- m-hafnium dioxide, W_i, charge +1, spin 1/2, about C1 symmetry, nucleus: W with 6 O at 2.09 to 2.21 Å and 4 Hf at 2.59 to 2.84 Å, part of the defect and with the most spin: DFT-HSE06 (remark: transition-metal guests' couplings missed their lab check; the orbital term is left out, and may be large; the isotropic part lacks core polarization; in a test radical the isotropic part was over 25% off the all-electron value) ¹⁸³W anisotropic HFCC (A∥ − A_iso)/2 13.3 MHz